Computed values

Compound & Space group & Case & Method & Remark & Result \\
\hline
NH* dissociation to H* and N* on the Ir(111) surface & - & - & r²SCAN+rVV10//rev-vdW-DF2 & not checked against measurements & reaction energy with each species adsorbed separately 0.14 eV \\
β-Si3N4 & P63/m & As on Si's site, charge -3 & r2SCAN meta-GGA & such values missed their lab check; the frozen core may make Si's shifts 10 to 20% too large & initial-state Si 2p core-level shift ΔE_B with respect to the perfect crystal for the atom at 2.6 Å from the defect centre -1.83 eV; initial-state E_B(defective) − E_B(pristine) for Si 2p, averaged over 2 atoms 2.8 Å from the defect center -1.49 eV; initial-state Si 2p core-level shift ΔE_B with respect to the perfect crystal for the atom at 2.9 Å from the defect centre -1.68 eV; initial-state Si 2p core-level shift ΔE_B with respect to the perfect crystal for the atom at 3.0 Å from the defect centre -2.20 eV; initial-state Si 2p core-level shift ΔE_B with respect to the perfect crystal for the atom at 3.2 Å from the defect centre -2.23 eV; initial-state Si 2p core-level shift ΔE_B with respect to the perfect crystal for the atom at 3.7 Å from the defect centre -2.27 eV \\
aqueous Si-N bond scission in Si(NH2)3-NHSi(OH)3 (a cluster representing silicon nitride) by HF in the presence of H3O⁺ & - & associative reaction path, 1 M etchant as a preformed complex, 3 added explicit waters & ωB97M-V/SMD//B3LYP-D4 & this method missed its lab check & Gibbs energy of the eighth transition state relative to the separated reactants (Si-N breaks, 25 °C) -107.2 kJ/mol; Gibbs free energy change from the separated reactants to the product complex at 25 °C -194.3 kJ mol⁻¹ \\
the aqueous conversion of [Ti(NH3)(H2O)5]³⁺ (octahedral, doublet) to [Ti(NH3)(H2O)6]³⁺ (pentagonal bipyramidal, doublet) & - & balanced by liquid water & r²SCAN-D4/SMD//B3LYP-D4 with no outer waters & not checked against measurements & ΔG⦵ at 25 °C 21.1 kJ mol⁻¹ \\